| crystal | symmetry | system | theory | remark | result |
|---|---|---|---|---|---|
| monoclinic Ga₂O₃ | - | vanadium substitutional on Ga, Ga site with O coordination number 4 and average bond distance 1.84 Å, supercell moment 0 μB for charge +2, 1 μB for charge +1, metastable atomic arrangement for charge +1 | r2SCAN | such barriers missed their lab check, and real ones can be far lower | Marcus barrier for electron capture in charge state +2 0.03 eV |
| α-Al₂O₃ | - | H in an interstitial position next to a Zn substitutional on Al (Hᵢ–Zn(Al)), net spin moment: 1 μB for charge +1, 0 μB for charge 0 | DD-r2SCAN | the carrier changes its orbital on the way; such barriers missed their lab check, and real ones can be far lower | ΔEb for h⁺ capture (Marcus), initial charge state 0 0.00 eV |
| monoclinic HfO2 | P21/c | Ti on Hf's site next to a vacancy of O, on the O site with 3 Hf neighbours at a mean 2.08 Å, net spin 1 μB at charge +1 and 2 μB at charge 0 | r2SCAN | the spin is unsure; such barriers missed their lab check, and real ones can be far lower | Marcus barrier for electron capture in charge state +1 0.02 eV |
| rhombohedral LaAlO₃ | - | vacancy on the La sublattice (V(La)), net spin moment: 5 μB for charge +2, 4 μB for charge +1 | HISS | a real capture probably passes through an excited state; the carrier changes its orbital on the way; from an extrapolated curve; such barriers missed their lab check, and real ones can be far lower | ΔEb for h⁺ capture (Marcus), initial charge state +1 0.09 eV |
| bixbyite In₂O₃ | - | vacancy on the O sublattice next to a vacancy on the In sublattice (V(O)–V(In)), In site in a shell of 6 O, mean radius 2.19 Å, charge states 0 and -1 with net moments of 1 μB and 0 μB respectively | r2SCAN | one charge is never the lowest (negative U); the host also self-traps holes; such barriers missed their lab check, and real ones can be far lower | ΔEb for h⁺ capture (Marcus), initial charge state -1 0.00 eV |
| quartz (SiO₂) | P3₂21, trigonal | K in an interstitial position next to a C substitutional on O (Kᵢ–C(O)), overall spin moment 1 μB when the defect charge is +2, 2 μB when it is +1, metastable arrangement when it is +1 | HSE06 | it has rearranged away from the named sites; a lower electronic state was found; the carrier changes its orbital on the way; one vibration describes it poorly; such barriers missed their lab check, and real ones can be far lower | Marcus barrier for electron capture in charge state +2 0.50 eV; hole capture barrier Eb (classical, CCD, initial charge state q = +1) 0.13 eV; ΔEb for h⁺ capture (Marcus), initial charge state +1 0.21 eV |
| diamond cubic Si | Fd-3m | Pt on Si's site next to Se on Si's site, net spin 0 μB at charge +2 and 1 μB at charge +1 | HSE06 | such barriers missed their lab check, and real ones can be far lower | Marcus barrier for electron capture in charge state +2 1.00 eV; hole capture barrier Eb (classical, CCD, initial charge state q = +1) 0.05 eV; ΔEb for h⁺ capture (Marcus), initial charge state +1 0.05 eV |
| 3C-SiC | F4̄3m, cubic | Co substitutional on Si (Co(Si)), net spin moment: 0 μB for charge +1, 1 μB for charge 0 | HISS | such barriers missed their lab check, and real ones can be far lower | Marcus barrier for electron capture in charge state +1 1.69 eV; hole capture barrier Eb (classical, CCD, initial charge state q = 0) 0.44 eV; ΔEb for h⁺ capture (Marcus), initial charge state 0 0.36 eV |
| monoclinic ZrO2 | P21/c | As on O's site, on the O site with 3 Zr neighbours at a mean 2.09 Å, net spin 1 μB at charge +2 and 0 μB at charge +1 | DD-r2SCAN | it has rearranged away from the named sites; one charge is never the lowest (negative U); other motions may carry the capture; the host also self-traps holes; such barriers missed their lab check, and real ones can be far lower | ΔEb for h⁺ capture (Marcus), initial charge state +1 1.11 eV |
| anatase TiO₂ | I4₁/amd, tetragonal | Cr substitutional on Ti (Cr(Ti)), net spin moment: 1 μB for charge +3, 2 μB for charge +2 | DD-r2SCAN | the same atoms are lower as another defect; the spin is unsure; the carrier changes its orbital on the way; the host also self-traps holes; such barriers missed their lab check, and real ones can be far lower | ΔEb for h⁺ capture (Marcus), initial charge state +2 0.02 eV |
| beta-Si₃N₄ | - | P substitutional on Si next to a P substitutional on Si (P(Si)–P(Si)), net spin moment: 0 μB for charge +2, 1 μB for charge +1 | r2SCAN | one charge is never the lowest (negative U); the pair isn't bound at some charges; other motions may carry the capture; such barriers missed their lab check, and real ones can be far lower | Marcus barrier for electron capture in charge state +2 0.07 eV |
| GaN | - | Mg substitutional on Ga next to a Li substitutional on Ga (Mg(Ga)–Li(Ga)), overall spin moment 1 μB when the defect charge is 0, 2 μB when it is -1, metastable arrangement when it is -1 | r2SCAN | the spin is unsure; from an extrapolated curve; such barriers missed their lab check, and real ones can be far lower | Marcus barrier for electron capture in charge state 0 0.13 eV; hole capture barrier Eb (classical, CCD, initial charge state q = -1) 0.50 eV; ΔEb for h⁺ capture (Marcus), initial charge state -1 0.32 eV |
| HfZrO₄ | Pc, monoclinic | Fe substitutional on Hf (Fe(Hf)), net spin moment: 5 μB for charge -1, 4 μB for charge -2 | HSE06 | such barriers missed their lab check, and real ones can be far lower | Marcus barrier for electron capture in charge state -1 0.41 eV |
| cubic Y₂O₃ | - | Si substitutional on Y (Si(Y)), Y site in a shell of 6 O, mean radius 2.28 Å, charge states +2 and +1 with net moments of 1 μB and 0 μB respectively | DD-r2SCAN | the host also self-traps holes; such barriers missed their lab check, and real ones can be far lower | ΔEb for h⁺ capture (Marcus), initial charge state +1 0.00 eV |
| ZnO | - | vacancy on the Zn sublattice next to an In substitutional on Zn (V(Zn)–In(Zn)), net spin moment: 2 μB for charge +1, 1 μB for charge 0 | HSE06 | the carrier changes its orbital on the way; such barriers missed their lab check, and real ones can be far lower | Marcus barrier for electron capture in charge state +1 0.71 eV; hole capture barrier Eb (classical, CCD, initial charge state q = 0) 0.02 eV; ΔEb for h⁺ capture (Marcus), initial charge state 0 0.02 eV |